Computed values

* Be₃InPSb₂ (space group P-6m2): PBE cell volume per atom 20.0 Å^3/atom
* ordered W₀.₇₅Mo₀.₂₅SeTe (space group Cm): MACE-MPA-0+D3(BJ) (machine-learned potential) enthalpy of formation -0.36 eV atom⁻¹
* Al₂PBr (space group P4/mmm): SevenNet-0 (machine-learned potential) (remark: without LO-TO splitting) top zone-centre optical mode 134 cm^-1
* NaNbS₃ (space group R3c): PBEsol cell volume per atom 21.0 Å^3/atom
* Hf₃SnO₈ (space group P-4m2), under 6 GPa pressure: PBEsol cell volume per atom 10.7 Å^3/atom
* Li₂SeO (space group P6₃mc): LDA cell volume per atom 12.5 Å^3/atom
* antimony tritelluride, sheet, +1% in-plane biaxial strain: r2SCAN lowest optical-branch frequency at the BZ center (negative for an imaginary mode) 44.57 cm^-1
* kesterite-type copper zinc tin sulphide, biaxial ε_∥ = +1.6%, (001) plane: HSE06 computed lowest direct band-gap energy E_dir 1.230 eV
* RhCo (space group R-3m), under 4 GPa pressure: PBEsol cell parameter a 2.599 Å, c 12.44 Å, crystal density 11.07 g cm⁻³, avg. NN distance r_NN 2.560 Å, shortest center-to-vertex distance in the Rh coordination polyhedron 2.560 Å, longest Rh–X distance (X = first-shell neighbor) 2.599 Å
* MgGeN2 (space group P3m1): vdW-DF-C09 enthalpy of formation -0.64 eV atom⁻¹
* InGa₅P₃As₃ (space group Cm), -2.25% (001) biaxial strain, out-of-plane dimension fixed: GW (G₀W₀@PBE) computed lowest direct band-gap energy E_dir 1.540 eV
* Nb₃Mo₃PtAl (space group Pmm2), uniaxial ε_[100] = -3%, ε_⊥ = 0: PBEsol avg. NN distance r_NN 2.544 Å, shortest center-to-vertex distance in the Mo coordination polyhedron 2.421 Å, longest Mo–X distance (X = first-shell neighbor) 3.091 Å
* Ir₂PtNiSi₄ (space group Pm), biaxial ε_∥ = -2.4%, (100) plane: BLYP N(E) within ~0.2 eV of E_F 0.278 states/eV per atom
* TaNbC2 (space group C2/m), +1.6% uniaxial strain along [001]: r2SCAN cell volume per atom 11.3 Å^3/atom
* Pd₅SiSn (space group R3m): PBE enthalpy of formation -0.37 eV atom⁻¹
* VSnS₄ (space group Cmmm): PET-OMat-S (machine-learned potential) bulk modulus K 77 GPa
* Hf₂Zr₂SnS₁₀ (space group P-3m1), biaxial ε_∥ = -0.75%, (0001) plane: PBEsol effective mass of electrons 0.51 mₑ
* MnZnOS (space group P3m1), uniaxial ε_[0001] = -2.25%, ε_⊥ = 0: TASK magnetic moment 1.25 μ_B/atom
* lithium bismuthate (space group R-3c): SevenNet-l3i5 (machine-learned potential) cell volume per atom 12.6 Å^3/atom
* wurtzite AlN (space group P63mc), on the lattice of GaN: PBEsol avg. NN distance r_NN 1.941 Å, Al-site bond length averaged over the 4 nearest neighbours 1.947 Å
* ZrSeTe, sheet, -1% in-plane biaxial strain: PBE N(E) within ~0.2 eV of E_F 0.257 states/eV per atom, strain energy 2.373 meV/atom, avg. in-plane σ_2D (tension > 0) -0.645 N/m
* In3Al3P5As (space group P3m1): GFN1-xTB (tight binding) lowest optical-branch frequency at the BZ center (negative for an imaginary mode) 27.53 cm^-1
* dicopper telluride (space group Fm-3m), under 6 GPa pressure: PBE (remark: doubtful) N(E) within ~0.2 eV of E_F 0.040 states/eV per atom
* AlTaO4 (space group P-4m2): PBEsol computed band gap 2.92 eV